## low-density amorphous InGaZnO₄ (5.53 g/cm³), O atom (bonded to 1 In, 1 Ga and 2 Zn; 3.35 Å from the defect) at an O vacancy holding one H (charge +1; as H on metal; the missing O was bonded to 2 In and 1 Zn; nearest metals In at 1.9 Å, In at 2.0 Å, In at 3.2 Å, Zn at 3.4 Å and In at 3.4 Å)
r2SCAN results
remark: not checked against measurements; a learned potential made the glass; includes a lasting rearrangement of the glass; without the cell's charged background, about 0.2 eV higher per unit of positive charge; with the core hole its sign may differ
O 1s XPS binding energy shift (initial-state approximation) referenced to the mean of all O sites in the defect-free film: 0.65 eV
O 1s binding energy shift in the initial-state approximation, relative to the same atom without the defect: -0.03 eV